r2SCAN predicts that interstitial O in zinc-blende ZnS (F-43m) has a shortest O–S bond length, q = +1 of 1.59 angstrom.